Crystal  Symmetry  System  Functional  Cell spin magnetic moment [μ_B]  Largest local spin magnetic moment μ_spin [μ_B]
Rb2TeO4  I4/mmm  N substituting for O (next to 2 Te), 1 in 20  r2SCAN+rVV10  1  0.706